DFT results

According to r²SCAN, the (21-30) surface of PrGeBO5 (P31) has an adsorption energy of H2O at a cation site of -2.11 eV, an adsorption energy of NH3 at a cation site of -1.60 eV and a relative energy of adsorption ΔEad(H2O) − ΔEad(NH3) at a surface metal or metalloid ion of -0.50 eV. At the r2SCAN+U level, triclinic gallium vanadate (01-1) (P-1) shows an adsorption energy of H2O at a cation site of -1.42 eV, an adsorption energy of NH3 at a cation site of -1.70 eV and a relative energy of adsorption ΔEad(H2O) − ΔEad(NH3) at a surface metal or metalloid ion of 0.27 eV. According to r2SCAN+U, monoclinic silver molybdenum oxide AgMo3O10 (010) (P2/c) (on: cation) has an adsorption energy of H2O at a cation site of -0.92 eV. At the r²SCAN level, the (0001) surface of ZnPtO3 (R-3) (on: cation) shows an adsorption energy of H2O at a cation site of -0.77 eV, an adsorption energy of NH3 at a cation site of -1.07 eV and a relative energy of adsorption ΔEad(H2O) − ΔEad(NH3) at a surface metal or metalloid ion of 0.30 eV. At the r2SCAN+U level, monoclinic KLi8CuCo5Si5O20 (010) (Pc) shows an adsorption energy of H2O at a cation site of -0.94 eV, an adsorption energy of CO at a cation site of -0.26 eV and a relative energy of adsorption ΔEad(CO) − ΔEad(H2O) at a surface metal or metalloid ion of 0.69 eV. According to r2SCAN+U, triclinic Mn2AuInTe2O12 (001) (P-1) (on: cation) has an adsorption energy of H2O at a cation site of -1.31 eV, an adsorption energy of NH3 at a cation site of -2.04 eV and a relative energy of adsorption ΔEad(H2O) − ΔEad(NH3) at a surface metal or metalloid ion of 0.73 eV. According to r²SCAN, the (10-1) surface of alpha-SrSiO3 (C2/c) has an adsorption energy of H2O at a cation site of -1.16 eV, an adsorption energy of NH3 at a cation site of -0.94 eV and a relative energy of adsorption ΔEad(H2O) − ΔEad(NH3) at a surface metal or metalloid ion of -0.22 eV. At the r²SCAN level, rhombohedral ZrV(BO3)2 (10-14) (R-3) (on: cation) (remark: with the H2O split) shows an adsorption energy of H2O at a cation site of -1.54 eV. At the r²SCAN level, the (20-1) surface of CuVMoTeO8 (P-1) (on: cation) shows an adsorption energy of H2O at a cation site of -0.64 eV, an adsorption energy of NH3 at a cation site of -0.93 eV and a relative energy of adsorption ΔEad(H2O) − ΔEad(NH3) at a surface metal or metalloid ion of 0.29 eV. At the r²SCAN level, monoclinic lanthanum gallium niobium oxide La3Ga5NbO14 (100) (C2) (remark: with the H2O split) shows an adsorption energy of H2O at a cation site of -1.50 eV and a relative energy of adsorption ΔEad(CO) − ΔEad(H2O) at a surface metal or metalloid ion of 1.15 eV. According to r2SCAN+U, anatase titanium dioxide (100) (I41/amd) (on: cation) has an adsorption energy of H2O at a cation site of -0.72 eV, an adsorption energy of NH3 at a cation site of -0.91 eV and a relative energy of adsorption ΔEad(H2O) − ΔEad(NH3) at a surface metal or metalloid ion of 0.19 eV. At the r2SCAN+U level, orthorhombic CuMnPO4 (010) (Cmcm) (on: cation) shows an adsorption energy of H2O at a cation site of -1.19 eV, an adsorption energy of NH3 at a cation site of -1.21 eV and a relative energy of adsorption ΔEad(H2O) − ΔEad(NH3) at a surface metal or metalloid ion of 0.02 eV. According to r²SCAN, rhombohedral CaAgSnSbO6 (0001) (R-3) (on: cation) has an adsorption energy of H2O at a cation site of -0.64 eV, an adsorption energy of NH3 at a cation site of -0.86 eV and a relative energy of adsorption ΔEad(H2O) − ΔEad(NH3) at a surface metal or metalloid ion of 0.22 eV. According to r2SCAN+U with 2 eV on Ti, rhombohedral CrTi(BO3)2 (100) (R-3) (on: cation, u: Ti 2) has an adsorption energy of H2O at a cation site of -1.24 eV, an adsorption energy of NH3 at a cation site of -1.46 eV and a relative energy of adsorption ΔEad(H2O) − ΔEad(NH3) at a surface metal or metalloid ion of 0.22 eV. According to r²SCAN, tetragonal tungsten trioxide (001) (P-421m) (on: cation) has an adsorption energy of H2O at a cation site of -0.92 eV, an adsorption energy of NH3 at a cation site of -1.27 eV and a relative energy of adsorption ΔEad(H2O) − ΔEad(NH3) at a surface metal or metalloid ion of 0.35 eV. At the r²SCAN level, the (103) surface of Y2GaIrW2O12 (P21) (on: cation) shows an adsorption energy of H2O at a cation site of -1.75 eV, an adsorption energy of NH3 at a cation site of -2.27 eV and a relative energy of adsorption ΔEad(H2O) − ΔEad(NH3) at a surface metal or metalloid ion of 0.51 eV. At the r²SCAN level, orthorhombic magnesium zinc tin oxide MgZnSnO4 (110) (Imma) shows an adsorption energy of H2O at a cation site of -1.39 eV, an adsorption energy of CO at a cation site of -0.56 eV and a relative energy of adsorption ΔEad(CO) − ΔEad(H2O) at a surface metal or metalloid ion of 0.83 eV. At the r²SCAN level, fergusonite gadolinium niobate (010) shows an adsorption energy of H2O at a cation site of -0.98 eV, an adsorption energy of NH3 at a cation site of -1.00 eV and a relative energy of adsorption ΔEad(H2O) − ΔEad(NH3) at a surface metal or metalloid ion of 0.02 eV. According to r²SCAN, triclinic CoGa3(BO3)4 (411) (P-1) has an adsorption energy of H2O at a cation site of -1.65 eV, an adsorption energy of NH3 at a cation site of -2.22 eV and a relative energy of adsorption ΔEad(H2O) − ΔEad(NH3) at a surface metal or metalloid ion of 0.58 eV. According to r2SCAN+U, the (001) surface of LaMn2AuTe2O12 (P-1) (on: cation) has an adsorption energy of H2O at a cation site of -1.32 eV, an adsorption energy of NH3 at a cation site of -2.11 eV and a relative energy of adsorption ΔEad(H2O) − ΔEad(NH3) at a surface metal or metalloid ion of 0.79 eV. At the r²SCAN level, zircon-type lutetium arsenate (100) (on: cation) shows an adsorption energy of H2O at a cation site of -0.96 eV, an adsorption energy of NH3 at a cation site of -1.10 eV and a relative energy of adsorption ΔEad(H2O) − ΔEad(NH3) at a surface metal or metalloid ion of 0.14 eV. At the r2SCAN+U level, monoclinic thallium chromium oxide Tl2Cr3O12 (010) (C2/c) shows an adsorption energy of H2O at a cation site of -1.23 eV, an adsorption energy of NH3 at a cation site of -1.72 eV and a relative energy of adsorption ΔEad(H2O) − ΔEad(NH3) at a surface metal or metalloid ion of 0.49 eV. At the r²SCAN level, the (010) surface of Ti8Nb3SbO26 (P1) (remark: with the H2O split) shows an adsorption energy of H2O at a cation site of -1.82 eV and a relative energy of adsorption ΔEad(H2O) − ΔEad(NH3) at a surface metal or metalloid ion of 0.14 eV. At the r²SCAN level, monoclinic zirconium titanium oxide ZrTi5O12 (010) (Cm) (on: cation) shows an adsorption energy of H2O at a cation site of -1.02 eV, an adsorption energy of NH3 at a cation site of -1.25 eV and a relative energy of adsorption ΔEad(H2O) − ΔEad(NH3) at a surface metal or metalloid ion of 0.23 eV.